Computed values

Ir6Ga5Al in Immm by r²SCAN => states at the Fermi level 0.27 per eV per atom
NiMnF₆ in R3̄, no. 148 by r²SCAN+U => bulk modulus 40 GPa